Within r2SCAN+rVV10, the (0001) surface of Na2Hf8C7O2 in R-3m is found to have a surface energy of 0.58 J/m².